DFT results

We ran r2SCAN+rVV10 on Ba2ScSb2 (Ibam) and found that its net magnetic moment is 0.0 μB/atom.
When Sc3TaFe8 (R3m, no. 160) is calculated with r2SCAN meta-GGA, the net magnetic moment is 1.2 μB/atom.
We ran r2SCAN+rVV10 on K2AuCl4 (P4/mmm, no. 123) and found that its net magnetic moment is 0.0 μB/atom.
When Li2MnCrSe4 (P2/m, no. 10) is calculated with r2SCAN meta-GGA, the net magnetic moment is 0.9 μB/atom.
We ran r2SCAN meta-GGA on Zr9V4S (Cmcm, no. 63) and found that its net magnetic moment is 0.0 μB/atom.
When Rb3Pu2HfTe6 (C2/m, no. 12) is calculated with r2SCAN+rVV10, the net magnetic moment is 0.9 μB/atom.
When RbCeSe4 (P4/nbm, no. 125) is calculated with r2SCAN+rVV10, the net magnetic moment is 0.2 μB/atom.
When ScNi3 (P63/mmc, no. 194) is calculated with r2SCAN meta-GGA, the net magnetic moment is 0.1 μB/atom.
When CoGa2TeO8 (Cmmm, no. 65) is calculated with r2SCAN+U, the net magnetic moment is 0.0 μB/atom.
We ran r2SCAN+U+rVV10 on CoAuF6 (P-1, no. 2) and found that its net magnetic moment is 0.0 μB/atom.
When CsCr5Te8 (C2/m, no. 12) is calculated with r2SCAN+rVV10, the net magnetic moment is 1.1 μB/atom.
When Cu2PuCl8 (P-1) is calculated with r2SCAN+U+rVV10, the net magnetic moment is 0.2 μB/atom.
When CoPd4Pt5 (P4/mmm) is calculated with r2SCAN meta-GGA, the net magnetic moment is 0.5 μB/atom.
We ran r2SCAN meta-GGA on Na2MgRhF8 (Cmmm, no. 65) and found that its net magnetic moment is 0.1 μB/atom.
We ran r2SCAN meta-GGA on Ce2OsPt3Si4 (P-4m2, no. 115) and found that its net magnetic moment is 0.0 μB/atom.
When TaVPd6 (P4/mmm, no. 123) is calculated with r2SCAN meta-GGA, the net magnetic moment is 0.0 μB/atom.